DFT results

tetragonal Cu8Si [I4/mmm] was studied in WC (remark: doubtful: the k-mesh, or the interpolation on it, may be too coarse), where its DOS within ~0.2 eV of EF equals 0.272 states/eV per atom.
Within GGA-PBEsol, rhombohedral Y3Ni3Zn2N2 [R-3m] is found to have a cell volume per atom of 15.3 Å³ per atom.